Ru [P63/mmc], free-standing 1.41 nm thick (10-10) film, 12 atomic layers, both faces Ru-terminated and cut 0.78 Å above the next layer, 300 K, current along [0001]
functional: r2SCAN
remark: not checked against measurements; magnetic here, unlike the bulk, perhaps spuriously; functionals differ widely on its moments
ballistic-limit G/W: 19.6 G₀/nm
specific ballistic conductance Gb/A: 1.08 ×10¹⁵ S/m²
per-area ballistic conductance ratio (G/A)/(G/A)_bulk: 0.641
(σ/τ)/(σ/τ)_bulk at equal constant τ: 0.383
majority-spin fraction of the ballistic conductance: 56 %

fragmentation of surface-bound CHCC into surface-bound CH and C2 on silicon-terminated CoSi2(111) with 16.1 predeposited silicon atoms per square nanometer, simulation cell of 1.12 nm² in the surface plane
functional: RPBE//rev-vdW-DF2
remark: not checked against measurements; the products may have a lower form, or attract
reaction energy for separately adsorbed reactants and products: 1.81 eV

clean anatase TiO2(101) surface, etch step Br2(g) → Br (on 1 O) + Br (on 1 Ti) (Br2 breaking its Br-Br bond), periodic slab with a lateral area of 1.16 nm²
functional: transition-state theory on HSE06-D3(BJ)//r2SCAN+rVV10
remark: not checked against measurements; a lower path may exist
log10 of the rate of passage through the TS in s⁻¹ per free site from the gas-phase reactant at 1 Torr and 25 °C: -8.1
log10 of the rate of passage through the TS in s⁻¹ per free site from the gas-phase reactant at 1 Torr and 250 °C: -3.7
log10 of the rate of passage through the TS in s⁻¹ per free site from the gas-phase reactant at 1 Torr and 600 °C: -1.2
log base 10 of the per-second reaction rate constant of the adsorbed species at 25 °C: -7.5
log base 10 of the per-second reaction rate constant of the adsorbed species at 250 °C: 1.0
log base 10 of the per-second reaction rate constant of the adsorbed species at 600 °C: 5.6

bare W(110) slab, reaction C2H5S* → C2H4 + SH* at a full inhibitor layer of diethyl sulfide (bound by Et2S → C2H5S* + C2H5*; 2.7 per nm²), lateral cell area: 1.48 nm²
functional: RPBE//r2SCAN+rVV10
remark: r2SCAN+rVV10 missed its lab check on layers' densities and losses
reaction energy to the separated products: 1.16 eV

unpassivated Si(100) surface, p(2×2) reconstruction with buckled dimers, etch step CCl4(g) → CCl (on 3 Si) + 3 Cl (each on 1 Si), with the surface's Si-Si parted (CCl4 breaking its C-Cl bond), lateral cell area of 1.18 nm²
functional: RPBE//r2SCAN+rVV10
remark: not checked against measurements
energy barrier from the start of the reaction path: -0.02 eV
TS energy relative to separated reactants: 0.15 eV
reverse activation barrier, Ea,rev: 4.98 eV
overall barrier (largest rise from any state to a later one): 0.16 eV

diamond (C), lithium at an interstitial site (Li_i)
functional: DD-RSH-CAM
remark: the carriers may be the host's own; a lower state may be missing; a further charge may be stable; this method missed its lab check
max. stable charge state q: 1 e
lowest stable charge state: 0.00 e

reaction in which HO2⁻ in water oxidizes the silicon–silicon bond of the Si model cluster SiH2(SiH3)-SiH3, stepwise oxidation mechanism, 3 additional explicit waters, etchant concentration 1 mol/L
functional: r2SCAN-D4/SMD//B3LYP-D4
remark: this method missed its lab check
Gibbs energy change ΔG for forming the prereaction complex from the separated reactants at 25 °C: 26.4 kJ mol⁻¹
free energy of the Si–O bond-forming transition state TS1 relative to the isolated reactants at 25 °C: 28.2 kJ mol⁻¹
relative Gibbs energy of the intermediate (bond unbroken, 25 °C, separated reactants = 0): 18.0 kJ mol⁻¹
G(TS2) − G(separated reactants) at 25 °C (TS2: Si–O formation, Si–Si and O–O cleavage): 19.9 kJ mol⁻¹
Gibbs free energy of the product complex relative to the separated reactants at 25 °C: -485.1 kJ mol⁻¹

anti-post-perovskite V3PN, relaxed using the r2SCAN functional, a the shortest axis and b the longest
functional: HSE06 + Boltzmann transport with a constant mean free path
remark: not checked against measurements
transverse orbital magnetoresistance ratio averaged over three axes for field times mean free path of 100 T nm: 0.98 %
transverse orbital magnetoresistance ratio averaged over three axes for field times mean free path of 1000 T nm: 32 %
orbital contribution to the longitudinal magnetoresistance at Bλ = 100 T nm, averaged over x, y and z: 0.31 %
orbital contribution to the longitudinal magnetoresistance at Bλ = 1000 T nm, averaged over x, y and z: 8.0 %

acetone adsorbed on bare Rh(111), associative (non-dissociative) adsorption at 1.01 nm⁻²
functional: rev-vdW-DF2
remark: the same calculation in r2SCAN+rVV10 missed its lab check
adsorption energy, defined as E(adsorbate/surface) − E(surface) − E(free adsorbate): -0.92 eV

gas-phase dissociative electron attachment e⁻ + GaMe(OAc) → Ga(OAc)⁻ + CH3
functional: ωB97M-V//ωB97X-D3(BJ)
remark: not checked against measurements
0 K thermochemical limit for the reaction: 1.06 eV

Hf0.5Zr0.5O2:Ca (Pca2₁, 3.12% cation-site substitution, 1.56% of O sites vacant for charge balance), (001) film, εxx = εyy = +2%, single SQS cell (Zr16Hf15CaO63)
functional: r2SCAN
remark: not checked against measurements
direction-averaged clamped-strain static permittivity: 26.5
static relative permittivity εr along the film normal at constant strain: 28.0
direction-averaged optical permittivity: 4.79
static dielectric tensor component ε11 at fixed strain, with 1 along the long axis a: 21.6
ε22(0), electronic plus ionic, at fixed strain: 30.0
ε33^S (static, polar axis c): 28.0

an isolated pair of neutral Na and Te atoms, lowest electronic state found, classical scattering by the repulsive part of the potential, by centre-of-mass energy
functional: scalar-relativistic r2SCAN
remark: not checked against measurements
σMT(E = 100 eV): 3.65 Å²
σMT(E = 300 eV): 2.21 Å²
σMT(E = 1000 eV): 1.09 Å²

gas-phase dissociative electron attachment e⁻ + EtCHO → CH2CHO + CH3⁻, parent molecule: propanal
functional: CCSD(T)//ωB97X-D3(BJ)
remark: not checked against measurements
0 K thermochemical limit for the reaction: 3.48 eV

Si-Si oxidation in the Si(SiH3)2F-SiH3 silicon cluster model by H2O2(aq), stepwise oxidation mechanism, 3 additional explicit waters, etchant concentration 1 mol/L
functional: ωB97M-V/C-PCM//B3LYP-D4
remark: this method missed its lab check
Gibbs energy change ΔG for forming the prereaction complex from the separated reactants at 25 °C: 26.4 kJ mol⁻¹
Gibbs free energy of the intermediate (adduct) relative to the separated reactants at 25 °C: 59.0 kJ mol⁻¹
G(TS2) − G(separated reactants) for Si–O bond making, Si–Si and O–O bond breaking and H transfer at 25 °C: 84.1 kJ mol⁻¹
Gibbs free energy of the product complex relative to the separated reactants at 25 °C: -498.6 kJ mol⁻¹

HF adsorbed on Ni/Si-terminated NiSi(111)
functional: detailed balance with unit sticking on r2SCAN+rVV10//rev-vdW-DF2
remark: the same calculation in rev-vdW-DF2 missed its lab check on binding energies
base-10 logarithm of the desorption rate constant in s⁻¹ at 200 °C: 11.3
base-10 logarithm of the desorption rate constant in s⁻¹ at 300 °C: 11.7
base-10 logarithm of the desorption rate constant in s⁻¹ at 400 °C: 11.9

surface step HCl* + O* → OH* + Cl* over Al/Ni-terminated NiAl(110)
functional: harmonic transition-state theory on RPBE//rev-vdW-DF2
remark: a lower minimum lies just before the saddle
log10(kf/s⁻¹) at 200 °C, per site at unit coverages: 10.4
log10(kf/s⁻¹) at 300 °C, per site at unit coverages: 10.5
log10(kf/s⁻¹) at 400 °C, per site at unit coverages: 10.6